compound; space group; functional; G_H [GPa]; Hill Young's modulus E_H [GPa]; C11 [GPa]; C12 [GPa]; C13 [GPa]; C33 [GPa]
Fe₃Co₃Pt₂Ni₂; P4mm, #99; SevenNet-l3i5 (machine-learned potential); 63.76; 168.4; 202.6; 102.5; 154.3; 214.2
Ta₆WMo; I4/mmm, #139; SevenNet-l3i5 (machine-learned potential); 33.45; 94.94; 236.6; 177.0; 170.8; 245.4